Computed values

monoclinic Hf4SiC2 [P21/m] | r2SCAN | density of states within about 0.4 eV of the Fermi level: 0.365 states/eV per atom
NaCl-type lanthanum monotelluride | r2SCAN | density of states within about 0.4 eV of the Fermi level: 0.654 states/eV per atom | shear modulus (Hill average): 23.39 GPa | Young's modulus (Hill average): 61.89 GPa | elastic constant C11: 143.9 GPa | elastic constant C12: 15.28 GPa | elastic constant C44: 9.98 GPa